Formula  Symmetry  Method  Incompressibility [GPa]
ScTi4Al5  P4/mmm  PET-OMat-S (machine-learned potential)  102